Task: estimate the r2SCAN+rVV10 result for wurtzite Ga0.75Sc0.25N containing 50 at.% aluminum relative to total cations (fully relaxed Al24Sc12Ga12N48 supercell, one special quasi-random structure).
Answer: effective coordination number of Al 4.0, mean bond length of Al 1.902 Å, effective coordination number of Ga 4.0, mean bond length of Ga 1.955 Å, effective coordination number of Sc 4.0 and mean bond length of Sc 2.074 Å

Task: estimate the DFT-HSE06 result for an H-occupied O vacancy in amorphous Ga-Zn oxide with Ga:Zn = 1:5 (averaged over 5 sites coordinated by 1 Ga and 2 Zn, EF at the CBM, referenced to ½O2 and ½H2) (remark: a learned potential made the glass; not checked against measurements).
Answer: formation energy (charge +1) 3.09 eV

Q: What does HSE06 on r2SCAN geometries give for an O atom (bonded to 2 Ga and 1 Zn; 3.82 Å from the defect) (the higher in coupling of 2 such) at interstitial H (charge +1; as a hydroxyl; nearest metals Zn at 2.3 Å, Zn at 2.5 Å, Zn at 2.5 Å, In at 2.6 Å and Ga at 2.7 Å) in amorphous In-Ga-Zn oxide (In:Ga:Zn = 1:1:4) (remark: such values missed their lab check; a learned potential made the glass)?
A: The quadrupole coupling C_Q of ¹⁷O is 5.12 MHz.

Q: What does LAK on r2SCAN geometries give for an O atom (neighbours Zn at 1.92 Å (which has 4 O), In at 2.05 Å (5 O), In at 2.09 Å (5 O); 3.07 Å from the defect) at an O vacancy (charge +1; the missing O was bonded to 2 In, 1 Ga and 1 Zn; nearest metals Zn at 2.1 Å, In at 2.2 Å, In at 2.3 Å, Ga at 2.5 Å and In at 3.3 Å) in amorphous InGaZnO_x (In/Ga/Zn molar ratio 1/2/1) (remark: a learned potential made the glass; this form is never the stable one in HSE06)?
A: The net s spin on the atom (in its PAW sphere) is 0.004 electrons and the net p spin on the atom (in its PAW sphere) is 0.038 electrons.

Task: estimate the harmonic transition-state theory on RPBE//rev-vdW-DF2 result for the reaction Ru(C6H6)* → Ru(cyclo[CCHCHCHCHCH])* + H* on Al-terminated RuAl(100).
Answer: log10 of the forward rate constant in s⁻¹ (200 °C) -10.4, log10 of the forward rate constant in s⁻¹ (300 °C) -6.4, log10 of the forward rate constant in s⁻¹ (400 °C) -3.5 and log10 of the backward rate constant in s⁻¹ (300 °C, per site at unit coverages) 2.7

Q: What does r2SCAN+rVV10//rev-vdW-DF2 give for the reaction HF* → F* + H* on Mo(111) (remark: the same calculation in rev-vdW-DF2 missed its lab check)?
A: The activation barrier from the adsorbed reactant is 0.11 eV and the energy of the transition state relative to the gas-phase reactant is -0.53 eV.

Q: What does DFT-r2SCAN give for vacant O site in amorphous In–Ga oxide (In:Ga = 1:2) (mean across sites, EF at CBM, reservoir ½O2) (remark: a learned potential made the glass; not checked against measurements)?
A: The formation energy (charge +2) is 3.57 eV.

Q: What does r2SCAN+rVV10//rev-vdW-DF2 give for the TiSi2(131) surface step NH2(ad) → NH(ad) + H(ad) (Strukturbericht C54, Si/Ti-terminated, cell edges a < b < c) (remark: the same calculation in rev-vdW-DF2 missed its lab check)?
A: The activation barrier from the adsorbed reactant is 1.16 eV.

Task: estimate the LDA on r2SCAN+rVV10 geometries result for an unsupported 8-cation-layer (100) slab cleaved from ferroelectric o-Hf0.5Zr0.5O2 (Pca21) (spontaneous polarization along c, Hf and Zr on alternating atomic planes, 2:1 F-for-O exchange, 2 O replaced per 26 Å² of each surface) (remark: not checked against measurements).
Answer: surface energy (mean of both faces, relative to the crystal and free HF and H2O at 0 K) -1.2 J/m2, energy relative to the bulk monoclinic (P21/c) phase and free HF and H2O at 0 K -185.9 meV per cation, energy of the crystal that it was cut from relative to the bulk monoclinic (P21/c) phase 43.3 meV per cation, energy change from the bare film (per O replaced by 2 F, taking up HF and giving off H2O, negative if favorable) -2.372 eV and vacuum level at the polarization's positive face minus that at its negative face -0.18 eV

Q: What does harmonic transition-state theory on rev-vdW-DF2 give for the reaction CH3CH2CH2CH* → CH3CH2CH2C* + H* on Ni/Si-terminated NiSi(010) (axes b < a < c) (remark: this method missed its lab check on barriers)?
A: The log10 of the forward rate constant in s⁻¹ (200 °C) is 5.3, the log10 of the forward rate constant in s⁻¹ (300 °C) is 6.7, the log10 of the forward rate constant in s⁻¹ (400 °C) is 7.7 and the log10 of the backward rate constant in s⁻¹ (300 °C, per site at unit coverages) is 7.7.

Task: estimate the DD-RSH-CAM result for a substitutional Bi impurity at the As site in B3 AlAs (remark: not converged with the cell's size).
Answer: emission width at 300 K (electron capture at charge +1) 0.27 eV

Task: estimate the transition-state theory on rev-vdW-DF2//r2SCAN+rVV10 result for the reaction [C5H7O2]* + HfCp2Me2 → Me* + [C5H7O2]Hf(C5H5)2Me (HfCp2Me2 = bis(cyclopentadienyl)dimethylhafnium) at a full inhibitor layer of acetylacetone (enol) (bound by Hacac + NH2* → C5H7O2* + NH3; 3.4 per nm²) on amorphous Si3N4 with 4.3 NH2 and 4.3 NH per nm² (1.16 nm² cell, gas at 10 Pa) (remark: not checked against measurements; from a constrained structure, not a true saddle; its edge-sharing tetrahedra may be unusually reactive; one patch of a glass that a learned potential made; the final products' energy is unknown; the slab has a lower form; with estimated vibrations).
Answer: log10 of the net rate per site in s⁻¹, ignoring competing reactions (150 °C) -57.6, log10 of the net rate per site in s⁻¹, ignoring competing reactions (250 °C) -47.2 and log10 of the net rate per site in s⁻¹, ignoring competing reactions (350 °C) -40.1